DFT results

## Sc-doped wurtzite GaN (16.7% of cations replaced), dopants in full columns along [0001], stress-free Ga40Sc8N48 supercell, lowest-barrier unconstrained polarization reversal pathway found in 48 f.u.
DFT-r2SCAN results
remark: not checked against measurements
switching barrier: 96.0 meV per formula unit

## Er-doped wurtzite GaN with Er on 25% of cation sites, unstressed, one Ga36Er12N48 SQS, +P to −P along the lowest unconstrained path located, 48 f.u. switched
HSE06 on r2SCAN+rVV10 geometries results
remark: not checked against measurements
switching barrier: 88.1 meV per formula unit

## Pca2₁ ZrO2 with 6.25% Dy on cation sites, compensated by vacancies on 1.56% of O sites, stress-free, single Zr30Dy2O63 special quasirandom structure, collective polarization reversal through the Pbcm intermediate with oxygen crossing the cation planes
DFT-PBEsol results
remark: not checked against measurements
switching barrier: 134.9 meV per formula unit
energy of the reversed state relative to the start, with the dopants left in place: 2.5 meV per formula unit
spontaneous polarization (half the charge switched along c): 66.3 μC/cm²

## polar orthorhombic (Pca21) HfO2 with Fe on 6.25% of the cation sites and compensating vacancies on 1.56% of the O sites, stress-free, one quasi-random Hf30Fe2O63 cell, lowest unconstrained path found for polarization reversal in 32 formula units
DFT-r2SCAN results
remark: not checked against measurements
switching barrier: 50.8 meV per formula unit

## wurtzite AlN with Hf on 12.5% of the cation sites and compensating vacancies on 4.17% of the cation sites, stress-free, one quasi-random Al40Hf6N48 cell, uniform polarization reversal through the layered hexagonal structure
DFT-r2SCAN results
remark: not checked against measurements
switching barrier: 148.2 meV per formula unit
energy of the reversed state relative to the start, with the dopants left in place: 3.5 meV per formula unit
spontaneous polarization (half the charge switched along c): 118.4 μC/cm²

## La-doped wurtzite Al0.75Sc0.25N with La on 8.33% of cation sites, (0001) thin film, 0% epitaxial strain, one Al32Sc12La4N48 SQS supercell, lowest unconstrained path found for ferroelectric switching of 48 f.u.
HSE06 on r2SCAN+rVV10 geometries results
remark: not checked against measurements
switching barrier: 58.4 meV per formula unit

## wurtzite AlN with In on 16.7% of the cation sites, (0001) film at 0% biaxial strain, one quasi-random Al40In8N48 cell, lowest unconstrained path found for polarization reversal in 48 formula units
DFT-r2SCAN results
remark: not checked against measurements
switching barrier: 98.8 meV per formula unit

## wurtzite Al0.83Sc0.17N with Gd on 8.33% of the cation sites, stress-free, one quasi-random Al36Sc8Gd4N48 cell, lowest unconstrained path found for polarization reversal in 48 formula units
DFT-PBEsol results
remark: not checked against measurements
switching barrier: 61.3 meV per formula unit

## wurtzite Al0.75Sc0.25N with In on 2.08% of the cation sites, stress-free, one quasi-random Al35Sc12InN48 cell, lowest unconstrained path found for polarization reversal in 48 formula units
DFT (LDA) results
remark: not checked against measurements
switching barrier: 76.3 meV per formula unit

## wurtzite GaN with Ca on 4.17% of the cation sites and Hf on 4.17% of the cation sites, stress-free, one quasi-random Ga44Ca2Hf2N48 cell, uniform polarization reversal through the layered hexagonal structure
r2SCAN+rVV10 results
remark: not checked against measurements
switching barrier: 411.9 meV per formula unit
energy of the reversed state relative to the start, with the dopants left in place: 3.7 meV per formula unit
spontaneous polarization (half the charge switched along c): 129.4 μC/cm²

## wurtzite GaN with Sc on 12.5% of the cation sites, stress-free, one quasi-random Ga42Sc6N48 cell, uniform polarization reversal through the layered hexagonal structure
DFT-r2SCAN results
remark: not checked against measurements
switching barrier: 381.7 meV per formula unit
energy of the reversed state relative to the start, with the dopants left in place: 0.7 meV per formula unit

## ferroelectric orthorhombic phase of ZrO2 with 12.5% Ge on cation sites, the dopants filling neighbouring cation layers perpendicular to [100] one after another, stress-free Zr28Ge4O64 supercell, lowest-barrier unconstrained polarization reversal pathway found in 32 f.u.
DFT-r2SCAN results
remark: not checked against measurements
switching barrier: 15.6 meV per formula unit

## germanium-doped Hf0.5Zr0.5O2 in the polar Pca2_1 phase, Ge on 6.25% of cation sites, (001) thin film, -2% epitaxial strain, one Hf15Zr15Ge2O64 SQS supercell, lowest unconstrained path found for ferroelectric switching of 32 f.u.
r2SCAN+rVV10 results
remark: not checked against measurements
switching barrier: 19.7 meV per formula unit

## polar orthorhombic (Pca21) ZrO2 with Gd on 6.25% of the cation sites and compensating vacancies on 1.56% of the O sites, (111) film at 0% biaxial strain, one quasi-random Zr30Gd2O63 cell, lowest unconstrained path found for polarization reversal in 32 formula units
DFT-PBEsol results
remark: not checked against measurements
switching barrier: 16.8 meV per formula unit

## polar orthorhombic (Pca21) Hf0.5Zr0.5O2 with Gd on 6.25% of the cation sites, Sc on 6.25% of the cation sites and compensating vacancies on 3.12% of the O sites, stress-free, one quasi-random Hf14Zr14Gd2Sc2O62 cell, uniform polarization reversal with the polar and spacer layers swapping roles
DFT-r2SCAN results
remark: not checked against measurements; the polar phase is strongly distorted
switching barrier: 36.4 meV per formula unit
energy of the reversed state relative to the start, with the dopants left in place: 32.5 meV per formula unit
spontaneous polarization (half the charge switched along c): 33.7 μC/cm²

## polar orthorhombic (Pca21) Hf0.5Zr0.5O2 with Er on 6.25% of the cation sites and compensating vacancies on 1.56% of the O sites, stress-free, one quasi-random Hf15Zr15Er2O63 cell, uniform polarization reversal with the polar and spacer layers swapping roles
DFT-r2SCAN results
remark: not checked against measurements
switching barrier: 48.4 meV per formula unit
energy of the reversed state relative to the start, with the dopants left in place: 15.0 meV per formula unit
spontaneous polarization (half the charge switched along c): 46.9 μC/cm²